DFT results

r2SCAN+rVV10 run on Cl3 Cs1 Hg1 in I4/mcm finished: net magnetic moment μ = 0.00 μB/atom